Simulation summary

With r2SCAN on r2SCAN+rVV10 geometries, we obtain for a surface N atom (bonded to 2 H and 2 Si; donating 2 H bonds to O; 1.3 Å below the adsorbate-free surface's top heavy atom) beside intact adsorbed ZrCl4 on OH/NH-terminated β-Si3N4(0001) with 6.0 OH nm⁻² and 6.0 NH nm⁻² (surface coverage 0.67 nm⁻²) (remark: the surface is metastable, as it has a lower form; a bond of the surface opens) a Bader atomic charge q(N) in the electronic ground state of -1.80 e and a Q_Bader of N (final state, incl. core-hole charge) of -1.55 e.

Calculations on the reactant complex of the gas-phase protolysis Nb((CH3)3CN)(N(CH3)2)3 + N2H4 → Nb((CH3)3CN)(N(CH3)2)2(NH2NH) + HN(CH3)2 (singlet state) with PBE0-D3(BJ)//ωB97X-D3(BJ) (remark: not checked against measurements) yield a relative enthalpy at 298 K (vs. separated reactants) of -38.2 kJ/mol.

With r2SCAN on r2SCAN+rVV10 geometries, we obtain for a C atom (bonded to H, 2 C and Ru; C-C 1.42 Å, C-Ru 2.20 Å; one of 6 alike) of intact adsorbed (benzene)(1,3-cyclohexadiene)ruthenium on uncovered (0001) face of cobalt (surface coverage 1.19 nm⁻²) (remark: partly dissociated, with a bond stretched by over 18%) a Bader atomic charge q(C) in the electronic ground state of -0.04 e and a difference between the highest and lowest initial-state C 1s shifts of like atoms of 0.20 eV.

Calculations on an O atom (bonded to 2 Ga and 1 Zn; 2.42 Å from the defect) at interstitial H (charge +1; as a hydroxyl; nearest metals Ga at 2.4 Å, Zn at 2.7 Å, Ga at 2.8 Å, Zn at 2.8 Å and Ga at 3.4 Å) in amorphous GaZnO_x (Ga/Zn = 1/1) with HSE06 on r2SCAN geometries (remark: such values missed their lab check; a learned potential made the glass) yield a C_Q (e²qQ/h) of ¹⁷O of 5.14 MHz.